We ran ωB97M-V/SMD//B3LYP-D4 on the aqueous cleavage of the Si-O bond of SiF-O at a corner of the cage Si4O6, whose other corners bear H (a cluster model of SiO2) by HF with H3O⁺ (associative mechanism, 3 additional explicit waters, preformed etchant complex at 1 mol/L) (remark: this method missed its lab check) and found that its Gibbs free energy of the reactant complex relative to the separated reactants at 25 °C is 38.6 kJ/mol, its ΔG‡(TS1) vs. separated reactants (Si–F formation + H transfer, 25 °C) is 47.7 kJ/mol, its ΔG(separated reactants → intermediate adduct) at 25 °C is 25.8 kJ/mol and its Gibbs free energy of the product complex relative to the separated reactants at 25 °C is -54.4 kJ/mol.
When the Si-O bond-breaking step in wet etching of SiO2 (modeled by the Si(OH)3-OSiH3 cluster) by liquid water (associative route in pure H₂O, 2 explicit waters in addition to the reactants) is calculated with DLPNO-CCSD(T)/CBS//B3LYP-D4 plus ωB97M-V/SMD solvation (remark: this method missed its lab check), the Gibbs free energy of the reactant complex relative to the separated reactants at 25 °C is 15.7 kJ/mol, the G(TS1) − G(separated reactants) for Si–O formation at 25 °C is 60.9 kJ/mol, the ΔG(separated reactants → intermediate adduct) at 25 °C is 59.8 kJ/mol, the ΔG_TS2 (Si-O breaking + 3 H transfers, T = 25 °C, relative to the free reactants) is 107.0 kJ/mol and the Gibbs free energy of the product complex relative to the separated reactants at 25 °C is 33.2 kJ/mol.
We ran r2SCAN-D4/SMD//B3LYP-D4 on the aqueous cleavage of the Si-O bond of Si(CH2SiH3)(OH)2-OSiH3 (a cluster model of a low-k film or a silane's monolayer) by water (associative route in pure H₂O, 3 explicit waters in addition to the reactants) (remark: this method missed its lab check) and found that its Gibbs free energy of the reactant complex relative to the separated reactants at 25 °C is 7.0 kJ/mol, its ΔG(separated reactants → intermediate adduct) at 25 °C is 87.5 kJ/mol and its Gibbs free energy of the product complex relative to the separated reactants at 25 °C is 20.7 kJ/mol.
We ran ωB97M-V/C-PCM//B3LYP-D4 on hydrolysis of Si(OH)F2–OSiH3 (a cluster mimicking SiO2) at the Si–O bond promoted by H3PO4(aq) (associative attack at 1 molar etchant, with 3 more water molecules included explicitly) (remark: this method missed its lab check) and found that its Gibbs free energy of the reactant complex relative to the separated reactants at 25 °C is 12.9 kJ/mol, its G(TS1) − G(separated reactants) for Si–O formation at 25 °C is 41.2 kJ/mol, its ΔG of the first intermediate (adduct) vs. separated reactants at 25 °C is 46.2 kJ/mol, its ΔG‡(TS2, H transfer) measured from the separated reactants at 25 °C is 46.2 kJ/mol, its G(INT2, adduct) − G(separated reactants) at 25 °C is 46.7 kJ/mol and its relative Gibbs energy of intermediate 3 (adduct, 25 °C, separated reactants = 0) is 40.1 kJ/mol.
When Si-N bond scission by aqueous HF in Si(NH2)3-N(SiH3)2 (a model cluster for Si3N4) (associative attack at 1 molar etchant, with 3 more water molecules included explicitly) is calculated with LC-ωPBE-D3(BJ)/SMD//B3LYP-D4 (remark: this method missed its lab check), the Gibbs free energy of the reactant complex relative to the separated reactants at 25 °C is 2.3 kJ/mol, the G(TS1) − G(separated reactants) for Si–F formation at 25 °C is 12.2 kJ/mol, the ΔG of the first intermediate (adduct) vs. separated reactants at 25 °C is -36.9 kJ/mol, the TS2 free energy vs. free reactants (2 H transfers, 25 °C) is 0.6 kJ/mol, the G(INT2, adduct) − G(separated reactants) at 25 °C is -5.2 kJ/mol and the ΔG(isolated reactants → TS3) at 25 °C with the Si-O bond forming in TS3 is 21.0 kJ/mol.
We ran LC-ωPBE-D3(BJ)/SMD//B3LYP-D4 on Ge–H bond cleavage in the germanium cluster model GeH(GeH3)2-H by NH2O⁻ in aqueous solution (3 additional explicit water molecules, 1 M etchant, direct pathway without adduct formation) (remark: this method missed its lab check) and found that its Gibbs free energy of the reactant complex relative to the separated reactants at 25 °C is 18.9 kJ/mol, its ΔGTS relative to the free reactants at 25 °C (Ge–O formed, Ge–H broken, 2 H transferred) is 132.2 kJ/mol and its Gibbs free energy of the product complex relative to the separated reactants at 25 °C is 35.7 kJ/mol.
When the aqueous cleavage of the Si-Si bond of Si(SiH3)2(OH)-SiH3 (a cluster model of silicon) by HF (no further explicit waters, etchant at 1 mol/L, direct path with no adduct) is calculated with PBE0-D3(BJ)/SMD//B3LYP-D4 (remark: this method missed its lab check), the Gibbs free energy of the reactant complex relative to the separated reactants at 25 °C is 1.9 kJ/mol, the Gibbs energy of the transition state relative to the separated reactants (Si-F forms, Si-Si breaks and H transfer, 25 °C) is 162.9 kJ/mol and the Gibbs free energy of the product complex relative to the separated reactants at 25 °C is -83.4 kJ/mol.
We ran ωB97M-V/SMD//B3LYP-D4 on Si-H cleavage by H2F3⁻(aq) in Si(SiH3)3-H (cluster model for Si) (associative attack at 1 molar etchant, with 3 more water molecules included explicitly) (remark: this method missed its lab check) and found that its Gibbs free energy of the reactant complex relative to the separated reactants at 25 °C is 31.6 kJ/mol, its Gibbs free energy of the first transition state (Si-F bond formation and 3 H transfers) relative to the separated reactants at 25 °C is 80.1 kJ/mol, its ΔG(separated reactants → intermediate adduct) at 25 °C is 66.4 kJ/mol, its relative Gibbs energy of TS2 (Si-H cleavage and H transfer, 25 °C, separated reactants = 0) is 87.3 kJ/mol and its Gibbs free energy of the product complex relative to the separated reactants at 25 °C is -24.7 kJ/mol.
We ran ωB97M-V/C-PCM//B3LYP-D4 on the aqueous-phase breaking of the Si-Cl bond of SiCl3-Cl by the F⁻ ion (associative attack at 1 molar etchant, with 3 more water molecules included explicitly) (remark: this method missed its lab check) and found that its Gibbs free energy of the reactant complex relative to the separated reactants at 25 °C is 41.7 kJ/mol, its ΔG(separated reactants → intermediate adduct) at 25 °C is -42.7 kJ/mol, its ΔG of TS2 vs. separated reactants (Si–Cl cleavage, 25 °C) is -31.1 kJ/mol and its Gibbs free energy of the product complex relative to the separated reactants at 25 °C is -85.1 kJ/mol.
We ran ωB97M-V/C-PCM//B3LYP-D4 on Al–N scission by 2 HF(aq) in the Al(OH)2(H2O)-NHAl(OH)2(H2O) cluster representing AlN (pathway with the new ligand coordinating to the metal first, 3 additional explicit waters, preformed etchant complex at 1 mol/L) (remark: this method missed its lab check; includes the metal's uptake of water; the metal may hold too few waters; forms with a further bridge, which can be much lower, were left out) and found that its Gibbs free energy of the reactant complex relative to the separated reactants at 25 °C is -12.5 kJ/mol, its ΔG‡(TS1) vs. separated reactants (Al–F formation + H transfer, 25 °C) is 11.8 kJ/mol, its relative Gibbs energy of intermediate 1 (bond intact, new group other than H2O on the metal center, 25 °C, separated reactants = 0) is -52.3 kJ/mol, its ΔG‡(TS2) with respect to the separated reactants for Al–F bond formation at 25 °C is -34.9 kJ/mol, its ΔG(separated reactants → Int2) at 25 °C, with the bond still intact and a new ligand other than water on the metal is -107.2 kJ/mol and its Gibbs free energy of the product complex relative to the separated reactants at 25 °C is -139.5 kJ/mol.
When the wet chemical oxidation of the Ge-Sn bond in GeSn (cluster model Ge(OH)3-SnH3) by aqueous H2O2 (microsolvated by 3 additional H2O, c(etchant) = 1 mol/L, oxidation in multiple steps) is calculated with r2SCAN-D4/SMD//B3LYP-D4 (remark: this method missed its lab check), the Gibbs free energy of the reactant complex relative to the separated reactants at 25 °C is 15.4 kJ/mol, the Gibbs free energy of the first transition state (Ge-O bond formation and 3 H transfers) relative to the separated reactants at 25 °C is 68.1 kJ/mol, the ΔG(separated reactants → intermediate adduct) at 25 °C is 39.4 kJ/mol, the Gibbs energy of the second transition state relative to the separated reactants (Sn-O forms, Ge-Sn breaks, O-O breaks and 2 H transfers, 25 °C) is 63.6 kJ/mol and the Gibbs free energy of the product complex relative to the separated reactants at 25 °C is -343.0 kJ/mol.
When the cleavage of the Sc–O bond by aqueous HF2⁻ in the Sc(OH)F(H2O)-OSc(OH)2(H2O) cluster model of Sc2O3 (microsolvated by 3 extra waters, 1 mol/L etchant, metal binds the entering ligand first) is calculated with r2SCAN-D4/SMD//B3LYP-D4 (remark: this method missed its lab check; includes the metal's uptake of water; the metal may hold too few waters; forms with a further bridge, which can be much lower, were left out), the Gibbs free energy of the reactant complex relative to the separated reactants at 25 °C is -61.6 kJ/mol, the G(TS1) − G(separated reactants) for Sc–F formation at 25 °C is -53.6 kJ/mol, the relative Gibbs energy of intermediate 1 (bond intact, new group other than H2O on the metal center, 25 °C, separated reactants = 0) is -118.2 kJ/mol, the ΔG‡(TS2) with respect to the separated reactants for Sc–F bond formation at 25 °C is -84.3 kJ/mol, the ΔG(separated reactants → Int2) at 25 °C, with the bond still intact and a new ligand other than water on the metal is -140.1 kJ/mol and the G_rel of the 3rd TS (Sc-O bond-breaking step, T = 25 °C, zero at isolated reactants) is -93.2 kJ/mol.
When the wet chemical oxidation of the Ge-Si bond in SiGe (cluster model Ge(SiH3)(OH)2-SiH3) by aqueous H2O2 (microsolvated by 2 additional H2O, c(etchant) = 1 mol/L, oxidation in multiple steps) is calculated with ωB97M-V/SMD//B3LYP-D4 (remark: this method missed its lab check), the Gibbs free energy of the reactant complex relative to the separated reactants at 25 °C is 15.8 kJ/mol, the G(INT1) − G(separated reactants) at 25 °C with the bond intact is 82.7 kJ/mol, the Gibbs energy of the second intermediate relative to the separated reactants (with the bond whole, 25 °C) is 66.4 kJ/mol, the Gibbs energy of the third transition state relative to the separated reactants (Ge-O forms, Ge-Si breaks, O-O breaks and 3 H transfers, 25 °C) is 86.2 kJ/mol and the Gibbs free energy of the product complex relative to the separated reactants at 25 °C is -443.5 kJ/mol.
We ran PBE0-D3(BJ)/SMD//B3LYP-D4 on the aqueous cleavage of the Si-O bond of SiF2-O in the ring SiF2O(SiH2O)4 (a cluster model of SiO2) by F⁻ (associative attack at 1 molar etchant, with 3 more water molecules included explicitly) (remark: this method missed its lab check) and found that its Gibbs free energy of the reactant complex relative to the separated reactants at 25 °C is 33.3 kJ/mol, its ΔG of the first intermediate (adduct) vs. separated reactants at 25 °C is -7.6 kJ/mol, its ΔG‡(TS2) with respect to the separated reactants for Si–O bond formation at 25 °C is 15.7 kJ/mol, its G(INT2, adduct) − G(separated reactants) at 25 °C is 6.3 kJ/mol, its ΔG(separated reactants → TS3) at 25 °C with 3 H transfers in TS3 is 37.9 kJ/mol and its relative Gibbs energy of intermediate 3 (adduct, 25 °C, separated reactants = 0) is 33.8 kJ/mol.
When hydrolysis of Si(OSiH3)3–OSiH3 (a cluster mimicking SiO2) at the Si–O bond promoted by H3PO4(aq) (3 additional explicit water molecules, 1 M etchant, direct pathway without adduct formation) is calculated with PBE0-D3(BJ)/SMD//B3LYP-D4 (remark: this method missed its lab check), the Gibbs free energy of the reactant complex relative to the separated reactants at 25 °C is 25.9 kJ/mol, the free-energy barrier from the separated reactants for forming one Si–O bond and cleaving another Si–O bond with 4 hydrogen transfers at 25 °C is 90.5 kJ/mol and the Gibbs free energy of the product complex relative to the separated reactants at 25 °C is 27.2 kJ/mol.
We ran PBE0-D3(BJ)/SMD//B3LYP-D4 on the aqueous cleavage of the Ti-N bond of Ti(OOH)(OH)2-NHTi(OH)3 (a cluster model of titanium nitride in peroxide) by H3PO4 (microsolvated by 3 extra waters, 1 mol/L etchant, metal binds the entering ligand first) (remark: this method missed its lab check; includes the metal's uptake of water; the metal may hold too few waters; forms with a further bridge, which can be much lower, were left out) and found that its Gibbs free energy of the reactant complex relative to the separated reactants at 25 °C is -16.5 kJ/mol, its G(TS1) − G(separated reactants) for Ti–O formation at 25 °C is 25.4 kJ/mol, its relative Gibbs energy of intermediate 1 (bond intact, new group other than H2O on the metal center, 25 °C, separated reactants = 0) is 10.4 kJ/mol, its ΔG(separated reactants → Int2) at 25 °C, with the bond still intact and a new ligand other than water on the metal is -41.6 kJ/mol, its G_rel of the 3rd TS (Ti-N bond-breaking step, T = 25 °C, zero at isolated reactants) is -9.1 kJ/mol and its Gibbs free energy of the product complex relative to the separated reactants at 25 °C is -93.2 kJ/mol.
When the aqueous cleavage of the Si-O bond of Si(CH3)3-OSiH3 (a cluster model of a low-k organosilicate) by F⁻ with NH4⁺ (3 further explicit waters, etchant at 1 mol/L, its parts already together, associative path) is calculated with LC-ωPBE-D3(BJ)/SMD//B3LYP-D4 (remark: this method missed its lab check), the Gibbs free energy of the reactant complex relative to the separated reactants at 25 °C is 31.0 kJ/mol, the G(TS1) − G(separated reactants) for Si–F formation at 25 °C is 87.9 kJ/mol, the ΔG(separated reactants → intermediate adduct) at 25 °C is 81.3 kJ/mol, the ΔG of TS2 vs. separated reactants (Si–O cleavage, 25 °C) is 81.3 kJ/mol and the Gibbs free energy of the product complex relative to the separated reactants at 25 °C is 51.4 kJ/mol.
We ran r2SCAN-D4/SMD//B3LYP-D4 on Ge-Ge bond oxidation by aqueous peracetic acid (Ge cluster model Ge(GeH3)F2-GeH3) (microsolvated by 3 additional H2O, c(etchant) = 1 mol/L, oxidation in multiple steps) (remark: this method missed its lab check) and found that its Gibbs free energy of the reactant complex relative to the separated reactants at 25 °C is 21.2 kJ/mol, its ΔG(separated reactants → intermediate adduct) at 25 °C is 33.7 kJ/mol, its G_rel of TS2 (Ge–O formation, Ge–Ge and O–O scission, 25 °C, zero at isolated reactants) is 57.0 kJ/mol and its Gibbs free energy of the product complex relative to the separated reactants at 25 °C is -347.5 kJ/mol.
When the Ge-O bond-breaking step in wet etching of GeO2 (modeled by the Ge(OH)3-OGeH3 cluster) by liquid water (associative route in pure H₂O, 3 explicit waters in addition to the reactants) is calculated with ωB97M-V/SMD//B3LYP-D4 (remark: this method missed its lab check), the Gibbs free energy of the reactant complex relative to the separated reactants at 25 °C is 15.8 kJ/mol, the ΔG of the first intermediate (adduct) vs. separated reactants at 25 °C is 33.4 kJ/mol, the G(INT2, adduct) − G(separated reactants) at 25 °C is 66.4 kJ/mol, the relative Gibbs energy of intermediate 3 (adduct, 25 °C, separated reactants = 0) is 35.0 kJ/mol, the ΔG_TS4 relative to the sum of the isolated reactants (Ge-O scission, T = 25 °C) is 37.4 kJ/mol and the Gibbs free energy of the product complex relative to the separated reactants at 25 °C is 19.9 kJ/mol.
We ran DLPNO-CCSD(T)/CBS//B3LYP-D4 plus ωB97M-V/SMD solvation on the aqueous cleavage of the Si-O bond of Si(CH3)3-OSi(OH)3 (a cluster model of a silylated oxide or low-k film) by water (3 additional explicit water molecules, pure water, direct pathway without an adduct) (remark: this method missed its lab check) and found that its Gibbs free energy of the reactant complex relative to the separated reactants at 25 °C is 12.1 kJ/mol, its free-energy barrier from the separated reactants for forming one Si–O bond and cleaving another Si–O bond with 3 hydrogen transfers at 25 °C is 156.4 kJ/mol and its Gibbs free energy of the product complex relative to the separated reactants at 25 °C is 28.7 kJ/mol.
We ran LC-ωPBE-D3(BJ)/SMD//B3LYP-D4 on the aqueous cleavage of the Ge-N bond of Ge(OH)3-NH2 (a cluster model of the oxidised surface of a nitride of Ge) by HF with H3O⁺ (3 further explicit waters, etchant at 1 mol/L, its parts already together, associative path) (remark: this method missed its lab check) and found that its Gibbs free energy of the reactant complex relative to the separated reactants at 25 °C is -12.4 kJ/mol, its ΔG(separated reactants → intermediate adduct) at 25 °C is -54.9 kJ/mol, its ΔG of TS2 vs. separated reactants (Ge–N cleavage, 25 °C) is 3.4 kJ/mol and its Gibbs free energy of the product complex relative to the separated reactants at 25 °C is -65.8 kJ/mol.
We ran LC-ωPBE-D3(BJ)/SMD//B3LYP-D4 on aqueous Ge-O scission with HF as the etching species (GeF3-OGe(OH)3 cluster for GeO2) (associative attack at 1 molar etchant, with 3 more water molecules included explicitly) (remark: this method missed its lab check) and found that its Gibbs free energy of the reactant complex relative to the separated reactants at 25 °C is 20.6 kJ/mol, its ΔG of the first intermediate (adduct) vs. separated reactants at 25 °C is -35.2 kJ/mol, its ΔG‡(TS2) with respect to the separated reactants for Ge–O bond formation at 25 °C is -19.0 kJ/mol, its G(INT2, adduct) − G(separated reactants) at 25 °C is -37.2 kJ/mol, its relative Gibbs energy of intermediate 3 (adduct, 25 °C, separated reactants = 0) is -45.1 kJ/mol and its Gibbs free energy of the fourth intermediate (adduct) relative to the separated reactants at 25 °C is -32.1 kJ/mol.
We ran LC-ωPBE-D3(BJ)/SMD//B3LYP-D4 on the aqueous cleavage of the Si-Si bond of Si(SiH3)(OH)2-SiH3 (a cluster model of silicon) by water (3 further explicit waters, in pure water, direct path with no adduct) (remark: this method missed its lab check) and found that its Gibbs free energy of the reactant complex relative to the separated reactants at 25 °C is 10.3 kJ/mol, its first-step activation free energy measured from the separated reactants (Si–O formation with Si–Si scission and H transfer, 25 °C) is 101.0 kJ/mol, its ΔG of the intermediate vs. separated reactants (bond broken, new group bound to the center, 25 °C) is 87.5 kJ/mol, its ΔG‡(TS2, H transfer) measured from the separated reactants at 25 °C is 84.6 kJ/mol and its Gibbs free energy of the product complex relative to the separated reactants at 25 °C is -87.2 kJ/mol.
We ran ωB97M-V/C-PCM//B3LYP-D4 on the aqueous Ge(OH)3-Cl + OH⁻ reaction (Ge-Cl bond broken) (associative attack at 1 molar etchant, with 3 more water molecules included explicitly) (remark: this method missed its lab check) and found that its Gibbs free energy of the reactant complex relative to the separated reactants at 25 °C is -34.8 kJ/mol, its ΔG of the first intermediate (adduct) vs. separated reactants at 25 °C is -8.5 kJ/mol, its G(INT2, adduct) − G(separated reactants) at 25 °C is -4.5 kJ/mol and its Gibbs free energy of the product complex relative to the separated reactants at 25 °C is -96.5 kJ/mol.